Calculated properties

Compound  Space group  Case  Theory  Remark  Relaxation volume ΔV_rel [Å3]  dE_f/dε for biaxial strain in the (110) plane, tension positive [meV/%]  Strain coefficient of the formation energy for uniaxial stress along [100], tension positive [meV/%]
W  Im-3m, no. 229  substitutional gallium  RPBE  the same calculation in PBEsol missed its lab check  -0.9  20  8